At the r2SCAN+rVV10 level, the reaction F* + H* → HF(g) (recombinative desorption) at facing atoms of two dimer rows (Ge-F and Ge-H) on otherwise H-covered Si(001)-2×1 (2.36 nm² cell) (remark: its k-points omit Γ, so the gap may be too wide) shows a theoretical thin-slab Eg including surface states prior to reaction of 1.98 eV and a theoretical thin-slab band gap including surface states at the transition state of 1.17 eV.
At the HSE06-D3(BJ)//r2SCAN+rVV10 level, the reaction OH* + EtOH → OEt* + H2O (surface group's replacement) on (101) face of α-cristobalite (SiO2) bearing 4.9 single silanols (≡Si–OH) per square nanometre (1.63 nm² cell) shows a theoretical thin-slab Eg including surface states prior to reaction of 7.75 eV, an energy of the slab's highest occupied state with respect to vacuum prior to reaction of -9.19 eV, an energy of the slab's lowest unoccupied state relative to the vacuum level before reaction of -1.44 eV, a theoretical thin-slab band gap including surface states at the transition state of 7.42 eV, a theoretical thin-slab band gap including surface states after the reaction and removal of any gaseous product of 7.27 eV and a top of the slab's occupied states referenced to vacuum after the step once any gaseous product has left of -8.44 eV.
At the HSE06-D3(BJ)//r2SCAN+rVV10 level, the etch step (*N)2(*NH)SiF + HF(g) + H2O(g) → (*N)(*NH)SiF2 + *NH + H2O(g) (HF breaking the Si-N back bond (to *N), with H2O as the proton's relay) on amorphous Si3N4 with 4.3 F and 4.3 NH per nm² (at the Si that starts bonded to F at 1.59, N at 1.69, N at 1.80 and N at 1.84 Å, whose 1.80 Å bond breaks, 1.16 nm² cell) (remark: one patch of a glass that a learned potential made; one site of one small amorphous model; the surface is metastable, as it has a lower form) shows a theoretical Eg of the thin slab before reaction, surface states included of 4.97 eV, an energy of the highest occupied state of the initial slab, referenced to vacuum of -6.93 eV, a slab LUMO energy vs. vacuum before the reaction step of -1.96 eV and a theoretical band gap of the thin slab at the transition state, including surface states of 5.04 eV.
At the HSE06-D3(BJ)//r2SCAN+rVV10 level, the etch step Cl2(g) → Cl (on a further Si and a further Si) + Cl (on the site's own Si), with the surface's Si-Si parted (the first reaction of Cl2 near the Si-Si back bond of (*Si)2SiF2; once the site has reacted with 1 F2) on Si(100)-2×1 with the dangling bond of every dimer atom saturated by one F (1.18 nm² cell) (remark: its k-points omit Γ, so the gap may be too wide) shows a theoretical Eg of the thin slab before reaction, surface states included of 1.91 eV, an energy of the highest occupied state of the initial slab, referenced to vacuum of -7.13 eV, a slab LUMO energy vs. vacuum before the reaction step of -5.22 eV, a theoretical band gap of the thin slab at the transition state, including surface states of 1.73 eV and a theoretical Eg of the thin slab with adsorbed products, surface states included of 1.50 eV.